amorphous InGaZnO$_4$ generated with a cooling rate of 270 K/ps, Ga atom (bonded to 4 O at 1.84 to 1.91 Å), defect-free, melt-quenched sample 5
functional: r²SCAN with semicore states
remark: such values missed their lab check; a learned potential made the glass
nuclear quadrupole coupling constant C_Q of ⁷¹Ga: 19.5 MHz